Computed values

Crystal	Case	Theory	Remark	¹⁷O quadrupolar coupling constant C_Q [MHz]
InGaZnO4 (amorphous)	O atom (bonded to 2 In, 1 Ga and 1 Zn; to 3 In and 1 Ga without the defect; 2.31 Å from the defect) at an O vacancy (charge +2; the missing O was bonded to 1 In and 3 Zn; nearest metals Zn at 2.0 Å, In at 2.2 Å, Zn at 2.4 Å, Zn at 2.7 Å and Zn at 3.3 Å)	LAK on r2SCAN geometries	such values missed their lab check; a learned potential made the glass; includes a lasting rearrangement of the glass	-2.76